Simulation summary

According to revPBE, Al3InN4 in P-43m has a calculated band gap Eg of 2.40 eV.

At the DFT-PBE level, Cs2Pb2Cl3IBr2 in Pmm2 (-1% biaxial strain in the (001) plane) shows a hole effective mass (harmonic mean over directions) of 0.193 m0.

According to MACE-MPA-0 (machine-learned potential), Hf3ZrC3P in Pmmm (remark: without LO-TO splitting) has a highest optical phonon frequency at Γ of 560 cm-1.

At the DFT-PBEsol level, intermetallic Au4Ag5Sn3 in P3m1 (+2.4% biaxial strain in the (0001) plane) shows a mean density of states in a window of roughly ±0.4 eV centred on EF of 0.242 states/eV per atom and a mean in-plane stress σ∥ (positive = tensile) of 3.750 GPa.